Relaxed structures from a DFT study of O on C's site at the C core of the 30° Shockley partial in SiC (F-43m)

They can include metastable forms and reference structures, such as a clean host or a free molecule. Learned potentials proposed many of the starting structures, and made any amorphous part.

The defect in the dipole's cell (C287OSi288, charge +2), relaxed in r2SCAN:
576
Lattice="16.4965 -15.1155 0.7512 15.6266 15.1155 -0.6638 0 0 12.3218" pbc="T T T"
C 9.608 7.227 -0.273
Si 20.337 5.352 -0.162
C 20.322 7.232 -0.169
Si 11.405 7.853 -0.19
Si 22.09 7.868 -0.226
C 11.423 9.751 -0.172
C 16.85 2.196 -0.053
Si 13.267 2.823 -0.092
Si 18.612 2.832 -0.074
C 13.218 4.708 -0.142
C 18.571 4.716 -0.121
Si 15.001 5.337 -0.12
C 14.986 7.224 -0.132
Si 16.767 7.851 -0.126
C 16.776 9.74 -0.103
Si 13.221 10.371 -0.11
Si 18.554 10.363 -0.118
C 18.592 12.253 -0.068
Si 11.61 0.303 0.029
Si 16.931 0.311 0.033
C 13.268 12.264 -0.042
Si 15.07 12.897 -0.02
C 9.844 -0.35 0.076
Si 9.963 -2.235 0.22
Si 20.628 -2.192 0.186
C 22.52 -5.337 0.32
C 24.32 -2.763 0.339
Si 8.229 -4.765 0.366
Si 24.314 -4.689 0.391
C 8.214 -2.883 0.356
C 6.457 -5.374 0.456
Si 4.739 -2.244 0.565
Si 26.148 -2.177 0.648
C 4.886 -0.35 0.667
Si 3.119 0.31 0.743
C 31.683 -0.322 0.84
C 26.297 -0.282 0.94
Si 29.928 0.321 0.891
C 3.262 2.199 0.913
Si 5.074 2.806 0.984
Si 26.523 2.902 1.137
C 5.108 4.7 1.053
C 26.544 4.77 1.167
Si 6.908 5.317 1.19
Si 8.709 7.87 1.242
C 8.769 2.153 1.322
C 24.751 2.349 1.259
C 10.522 4.701 1.329
Si 22.991 5.393 1.29
C 22.981 7.261 1.295
Si 10.56 2.813 1.388
Si 21.264 2.85 1.411
C 15.9 4.709 1.428
C 21.234 4.731 1.369
Si 12.313 5.335 1.382
Si 17.674 5.338 1.42
C 12.303 7.226 1.364
C 17.655 7.222 1.41
Si 19.428 7.848 1.384
Si 14.092 7.852 1.405
C 14.107 9.743 1.43
C 19.426 9.728 1.406
Si 15.894 10.369 1.448
C 23.088 -0.31 1.505
C 14.173 2.193 1.471
C 19.513 2.205 1.471
Si 15.947 2.824 1.475
C 15.939 12.261 1.507
Si 17.728 12.893 1.499
C 12.492 -0.326 1.596
C 17.841 -0.319 1.586
Si 8.953 0.291 1.608
Si 14.264 0.309 1.571
Si 19.594 0.32 1.56
Si 24.725 0.531 1.589
C 14.403 -12.901 1.689
Si 16.19 -12.271 1.67
C 16.232 -10.382 1.73
Si 18.019 -9.755 1.743
C 14.445 -5.346 1.75
Si 16.22 -4.72 1.737
C 16.17 -2.834 1.686
Si 12.599 -2.21 1.696
Si 17.94 -2.205 1.685
Si 12.692 -9.733 1.778
C 12.69 -7.854 1.795
C 18.032 -7.866 1.765
Si 14.466 -7.23 1.764
Si 19.82 -7.241 1.801
C 19.811 -5.349 1.782
Si 10.884 -4.729 1.808
Si 21.597 -4.716 1.831
C 10.838 -2.845 1.764
C 21.557 -2.824 1.768
Si 23.332 -2.164 1.792
C 23.417 -7.889 1.918
Si 9.13 -7.235 1.889
C 9.113 -5.355 1.897
Si 7.334 -2.308 1.949
C 7.354 -0.486 1.946
C 25.22 -5.332 1.965
Si 5.568 -4.772 2.025
Si 27.026 -4.728 2.109
C 5.578 -2.904 2.068
C 27.066 -2.831 2.181
Si 28.885 -2.216 2.258
C 2.219 -0.325 2.266
Si 0.457 0.316 2.315
Si 5.766 0.306 2.295
C 29.03 -0.32 2.407
Si 27.301 0.329 2.494
C 5.97 2.178 2.537
C 27.379 2.228 2.641
Si 25.66 5.393 2.729
Si 7.806 2.754 2.794
Si 23.888 2.953 2.829
C 7.811 4.668 2.769
C 23.876 4.802 2.817
Si 9.605 5.322 2.843
C 9.608 7.229 2.809
C 22.164 2.226 2.948
C 13.217 4.707 2.939
Si 20.338 5.349 2.918
C 14.985 7.223 2.949
C 20.321 7.227 2.912
Si 11.404 7.854 2.891
Si 22.091 7.861 2.858
C 11.421 9.752 2.91
C 11.48 2.183 2.965
C 16.853 2.196 3.027
Si 13.264 2.821 2.991
Si 18.615 2.831 3.005
C 18.572 4.714 2.959
Si 15 5.336 2.961
Si 16.765 7.85 2.955
C 16.773 9.738 2.979
Si 13.217 10.371 2.972
Si 18.551 10.362 2.964
C 13.261 12.265 3.041
C 18.587 12.254 3.018
C 15.182 -0.321 3.12
C 20.488 -0.311 3.127
Si 11.593 0.302 3.132
Si 16.94 0.311 3.109
Si 22.221 0.335 3.054
Si 15.061 12.897 3.062
C 17.067 -12.906 3.197
Si 13.533 -12.261 3.249
Si 18.862 -12.277 3.214
C 13.505 -2.838 3.236
C 18.854 -2.833 3.25
Si 15.268 -2.206 3.211
C 9.819 -0.351 3.217
C 13.568 -10.374 3.301
C 18.909 -10.387 3.281
Si 20.705 -9.767 3.338
Si 15.349 -9.747 3.279
C 15.355 -7.86 3.3
Si 11.802 -7.232 3.345
Si 17.136 -7.234 3.301
C 11.782 -5.354 3.333
C 17.12 -5.347 3.286
Si 13.551 -4.722 3.288
Si 18.901 -4.721 3.304
Si 9.949 -2.229 3.316
Si 20.627 -2.197 3.268
C 10.028 -7.857 3.404
C 20.724 -7.87 3.353
Si 22.517 -7.242 3.431
C 22.522 -5.331 3.399
C 24.331 -2.749 3.413
C 6.456 -5.383 3.542
Si 8.224 -4.76 3.469
Si 24.318 -4.681 3.468
C 8.202 -2.873 3.49
Si 4.741 -2.242 3.65
Si 26.179 -2.188 3.723
C 4.86 -0.346 3.786
Si 3.106 0.31 3.84
C 31.666 -0.321 3.922
C 26.421 -0.316 4.035
Si 29.916 0.32 3.976
Si 24.777 0.529 3.965
C 3.248 2.204 3.999
Si 5.057 2.827 4.068
C 5.099 4.717 4.139
Si 26.541 2.909 4.216
C 26.551 4.775 4.247
C 24.784 2.343 4.346
Si 6.903 5.323 4.269
Si 8.708 7.872 4.321
C 8.746 2.123 4.411
C 10.515 4.691 4.41
Si 22.991 5.389 4.376
C 12.3 7.222 4.444
C 22.983 7.252 4.38
C 14.182 2.195 4.549
Si 10.55 2.796 4.469
Si 21.264 2.849 4.489
C 15.902 4.71 4.508
C 21.234 4.729 4.45
Si 12.309 5.329 4.462
Si 17.675 5.338 4.499
C 17.655 7.221 4.49
Si 14.09 7.849 4.485
Si 19.428 7.846 4.463
C 14.103 9.74 4.51
C 19.426 9.726 4.487
Si 15.889 10.367 4.528
C 23.204 -0.272 4.616
Si 14.287 0.31 4.643
Si 19.592 0.321 4.648
C 19.513 2.204 4.552
Si 15.951 2.826 4.554
C 15.928 12.258 4.586
Si 17.71 12.895 4.577
C 12.539 -0.329 4.662
C 17.84 -0.318 4.672
C 14.398 -12.901 4.769
Si 16.184 -12.269 4.75
C 16.231 -10.38 4.81
Si 18.018 -9.751 4.823
C 18.033 -7.861 4.845
Si 14.467 -7.229 4.845
C 14.445 -5.345 4.831
Si 16.22 -4.719 4.818
C 10.863 -2.864 4.833
C 16.171 -2.833 4.767
C 21.575 -2.81 4.847
Si 12.614 -2.214 4.769
Si 17.94 -2.204 4.767
Si 8.922 0.256 4.804
Si 12.696 -9.73 4.858
C 12.692 -7.852 4.876
Si 19.822 -7.237 4.881
C 19.816 -5.343 4.862
Si 10.892 -4.743 4.882
Si 21.604 -4.708 4.91
Si 23.363 -2.147 4.877
C 23.416 -7.885 4.999
Si 9.138 -7.258 4.961
C 9.133 -5.399 4.963
C 25.219 -5.33 5.045
Si 5.569 -4.774 5.106
Si 7.336 -2.308 5.107
Si 27.025 -4.731 5.193
C 5.573 -2.905 5.158
C 27.063 -2.835 5.273
Si 28.881 -2.212 5.345
C 2.175 -0.324 5.342
Si 0.435 0.318 5.391
Si 5.702 0.291 5.391
C 29.015 -0.315 5.509
Si 27.272 0.343 5.578
C 5.949 2.177 5.611
C 7.331 -0.494 5.669
C 27.383 2.233 5.726
C 7.805 4.671 5.847
Si 25.661 5.388 5.811
Si 7.793 2.76 5.866
Si 23.894 2.912 5.892
C 23.884 4.776 5.897
Si 9.603 5.322 5.92
C 9.607 7.229 5.888
Si 22.09 7.856 5.935
C 11.499 2.184 6.04
C 22.164 2.23 6.027
C 13.222 4.71 6.018
C 18.571 4.714 6.04
Si 15.002 5.337 6.04
Si 20.337 5.347 5.997
C 14.985 7.224 6.029
C 20.321 7.225 5.992
Si 16.765 7.849 6.034
Si 11.404 7.852 5.971
C 11.422 9.748 5.991
Si 18.545 10.36 6.04
Si 22.261 0.356 6.115
C 16.853 2.197 6.108
Si 13.273 2.826 6.067
Si 18.614 2.832 6.085
C 16.769 9.736 6.058
Si 13.218 10.368 6.053
C 18.565 12.246 6.094
C 13.264 12.262 6.123
Si 15.062 12.897 6.145
C 15.18 -0.319 6.208
C 20.517 -0.305 6.201
Si 11.669 0.3 6.189
Si 16.939 0.312 6.194
C 17.057 -12.902 6.278
Si 13.536 -12.26 6.332
Si 18.851 -12.27 6.294
C 13.506 -2.837 6.321
C 18.86 -2.829 6.33
Si 15.269 -2.205 6.295
Si 20.636 -2.193 6.345
C 9.974 -0.366 6.254
C 13.569 -10.373 6.383
C 18.904 -10.381 6.362
Si 20.699 -9.761 6.421
Si 15.35 -9.746 6.361
C 15.356 -7.859 6.381
C 20.721 -7.866 6.437
Si 11.801 -7.233 6.429
Si 17.138 -7.233 6.382
C 11.781 -5.354 6.42
C 17.123 -5.345 6.367
Si 13.551 -4.721 6.372
Si 18.904 -4.719 6.385
Si 9.991 -2.256 6.379
C 10.027 -7.859 6.492
Si 22.515 -7.242 6.512
C 22.52 -5.332 6.481
Si 8.254 -4.823 6.526
Si 24.314 -4.687 6.55
C 8.276 -3.002 6.521
C 24.323 -2.759 6.499
C 6.464 -5.395 6.617
Si 4.7 -2.236 6.713
Si 26.153 -2.19 6.801
C 4.726 -0.34 6.839
Si 3.038 0.32 6.914
C 31.673 -0.322 7.012
C 26.315 -0.29 7.087
Si 29.927 0.321 7.055
C 3.232 2.211 7.078
Si 5.051 2.822 7.137
C 5.097 4.713 7.223
Si 26.542 2.905 7.293
C 26.547 4.769 7.331
Si 6.902 5.319 7.348
C 7.366 -0.505 7.418
C 24.766 2.337 7.428
Si 8.708 7.869 7.402
C 8.785 2.145 7.468
Si 10.567 2.812 7.537
C 10.524 4.701 7.487
C 21.234 4.73 7.531
Si 12.314 5.335 7.54
Si 22.992 5.388 7.451
C 12.303 7.225 7.525
C 22.984 7.253 7.459
Si 19.43 7.849 7.541
Si 24.758 0.527 7.612
C 14.18 2.195 7.631
C 19.514 2.205 7.632
Si 15.951 2.827 7.635
Si 21.263 2.852 7.568
C 15.902 4.711 7.589
Si 17.675 5.34 7.579
C 17.657 7.223 7.57
Si 14.092 7.851 7.566
C 14.105 9.742 7.592
C 19.43 9.731 7.561
Si 15.891 10.368 7.609
C 17.847 -0.317 7.75
C 23.133 -0.299 7.705
Si 9.002 0.271 7.694
Si 14.285 0.311 7.737
Si 19.6 0.322 7.722
C 15.931 12.259 7.671
Si 17.714 12.894 7.659
Si 16.185 -12.268 7.834
C 16.174 -2.833 7.849
Si 17.943 -2.203 7.847
C 12.533 -0.327 7.764
C 14.401 -12.9 7.853
C 16.231 -10.379 7.893
Si 18.017 -9.751 7.906
Si 12.696 -9.732 7.94
C 18.032 -7.862 7.928
Si 14.467 -7.229 7.926
C 14.447 -5.346 7.913
C 19.813 -5.345 7.945
Si 16.221 -4.719 7.9
C 10.863 -2.859 7.928
C 21.565 -2.819 7.93
Si 12.617 -2.212 7.858
C 12.691 -7.854 7.959
Si 19.82 -7.238 7.965
Si 10.894 -4.741 7.97
Si 21.599 -4.715 7.993
Si 7.358 -2.308 7.985
Si 23.346 -2.175 7.964
C 23.415 -7.887 8.081
Si 9.138 -7.253 8.056
C 9.13 -5.387 8.065
C 25.219 -5.332 8.127
Si 5.574 -4.767 8.168
C 5.59 -2.893 8.2
Si 27.025 -4.732 8.27
C 27.062 -2.832 8.343
Si 5.794 0.272 8.274
Si 28.883 -2.219 8.421
C 2.183 -0.327 8.446
Si 0.438 0.317 8.491
C 29.021 -0.321 8.575
Si 27.3 0.341 8.651
C 5.99 2.148 8.664
C 27.383 2.231 8.805
Si 7.81 2.749 8.921
C 7.813 4.661 8.924
Si 25.662 5.392 8.895
Si 23.878 2.947 8.989
C 23.88 4.794 8.979
Si 9.607 5.32 8.998
C 9.608 7.226 8.969
Si 22.092 7.867 9.013
C 11.484 2.183 9.12
C 22.158 2.231 9.111
Si 13.269 2.822 9.148
C 13.219 4.708 9.099
C 18.572 4.717 9.12
Si 15.002 5.337 9.121
Si 20.338 5.353 9.078
C 14.987 7.224 9.109
C 20.323 7.233 9.071
Si 11.403 7.853 9.051
Si 16.768 7.852 9.114
C 16.778 9.741 9.138
C 11.42 9.752 9.072
Si 13.217 10.37 9.134
Si 18.557 10.366 9.116
Si 22.217 0.35 9.224
C 16.853 2.198 9.188
Si 18.614 2.833 9.165
C 13.261 12.265 9.205
C 18.6 12.258 9.168
Si 15.061 12.897 9.227
C 9.82 -0.351 9.322
C 15.184 -0.32 9.29
C 20.494 -0.31 9.29
Si 11.606 0.304 9.269
Si 16.94 0.313 9.274
C 17.06 -12.904 9.364
Si 13.539 -12.259 9.413
Si 18.856 -12.272 9.376
C 18.905 -10.384 9.448
Si 15.35 -9.746 9.443
C 17.121 -5.346 9.449
C 13.508 -2.838 9.405
C 18.857 -2.831 9.413
Si 15.271 -2.205 9.377
Si 20.63 -2.198 9.431
C 13.568 -10.373 9.465
Si 20.701 -9.768 9.504
C 15.355 -7.859 9.463
C 20.722 -7.871 9.52
Si 11.803 -7.232 9.512
Si 17.137 -7.234 9.464
C 11.783 -5.354 9.503
Si 13.553 -4.722 9.454
Si 18.902 -4.72 9.467
Si 9.965 -2.231 9.451
C 10.029 -7.859 9.576
Si 22.515 -7.244 9.594
C 22.52 -5.334 9.562
Si 8.226 -4.753 9.6
Si 24.315 -4.691 9.632
C 8.2 -2.836 9.583
C 24.326 -2.759 9.58
C 6.459 -5.372 9.693
Si 4.753 -2.24 9.771
Si 26.166 -2.201 9.88
C 4.932 -0.348 9.879
Si 3.138 0.307 9.969
C 31.661 -0.322 10.098
Si 29.911 0.321 10.147
C 26.373 -0.311 10.165
C 3.267 2.196 10.151
Si 5.082 2.8 10.204
Si 24.751 0.528 10.265
C 5.11 4.694 10.3
Si 26.545 2.909 10.378
C 26.548 4.772 10.412
Si 6.909 5.314 10.426
C 24.777 2.334 10.504
Si 22.989 5.395 10.537
C 22.981 7.263 10.538
Si 8.708 7.868 10.482
C 8.739 2.108 10.563
Si 10.561 2.796 10.625
C 10.513 4.687 10.569
C 21.232 4.734 10.611
Si 12.311 5.328 10.622
C 12.301 7.221 10.605
Si 14.092 7.849 10.646
Si 19.433 7.854 10.623
C 19.435 9.741 10.644
C 14.176 2.194 10.711
C 19.508 2.206 10.712
Si 15.949 2.826 10.715
Si 21.257 2.855 10.655
C 15.902 4.711 10.669
Si 17.676 5.341 10.66
C 17.659 7.227 10.65
C 14.108 9.741 10.671
Si 15.896 10.368 10.688
C 15.944 12.261 10.746
Si 17.733 12.893 10.734
C 12.506 -0.326 10.828
C 17.835 -0.318 10.831
C 23.189 -0.278 10.786
Si 8.979 0.275 10.844
Si 14.272 0.31 10.808
Si 19.584 0.322 10.81
C 14.397 -12.901 10.935
Si 16.186 -12.269 10.916
C 16.17 -2.834 10.931
Si 12.606 -2.211 10.932
Si 17.939 -2.204 10.93
C 16.23 -10.381 10.975
Si 18.017 -9.752 10.988
Si 12.696 -9.731 11.022
C 12.691 -7.853 11.041
C 18.032 -7.863 11.009
Si 14.467 -7.229 11.008
Si 19.821 -7.238 11.045
C 14.445 -5.346 10.995
C 19.815 -5.344 11.025
Si 10.888 -4.732 11.045
Si 16.22 -4.719 10.981
C 10.845 -2.848 10.996
C 21.572 -2.812 11.011
Si 23.359 -2.161 11.049
Si 9.132 -7.237 11.126
C 9.116 -5.359 11.126
Si 21.602 -4.711 11.074
O 7.364 -0.511 11.143
C 23.417 -7.892 11.159
C 25.218 -5.333 11.208
Si 7.35 -2.324 11.163
Si 5.579 -4.763 11.258
C 5.599 -2.865 11.297
Si 27.023 -4.729 11.355
C 27.056 -2.827 11.433
Si 28.876 -2.212 11.506
C 2.232 -0.326 11.499
Si 5.763 0.276 11.473
Si 0.465 0.315 11.553
C 28.992 -0.314 11.666
Si 27.247 0.351 11.762
C 6.006 2.128 11.761
C 27.375 2.236 11.889
Si 7.818 2.761 12.036
C 7.812 4.665 12.006
Si 25.655 5.394 11.974
Si 23.881 2.917 12.069
C 23.879 4.782 12.052
Si 9.608 5.322 12.084
C 11.483 2.184 12.204
C 22.154 2.227 12.185
Si 22.239 0.348 12.292
C 17.072 -12.906 12.438
C 15.167 -0.32 12.369
C 20.497 -0.306 12.353
Si 13.532 -12.261 12.496
Si 18.869 -12.279 12.451
C 13.567 -10.374 12.545
C 18.911 -10.389 12.523
Si 15.349 -9.747 12.524
C 15.356 -7.861 12.543
Si 17.137 -7.235 12.544
C 17.122 -5.347 12.529
Si 13.547 -4.72 12.533
Si 18.902 -4.721 12.547
C 13.496 -2.835 12.483
C 18.856 -2.832 12.49
Si 15.263 -2.205 12.456
Si 20.706 -9.773 12.579
C 20.724 -7.875 12.596
Si 11.798 -7.228 12.59
C 11.775 -5.347 12.58
C 10.021 -7.847 12.651
Si 22.516 -7.246 12.673
